Formula, Space group, Method, Formation energy [eV per atom]
barium aluminum niobate, P4/mmm, r2SCAN+D3(BJ)-ATM, -3.21